Computed values

Formula & Space group & Method & Shear modulus [GPa] & Elastic modulus (E) [GPa] \\
\hline
monoclinic SnH₃CPO₃ & P2₁/c & r²SCAN+rVV10 & 12 & 29 \\
rhombohedral AgLaO₂ & R3̄m & r²SCAN & 23 & 64 \\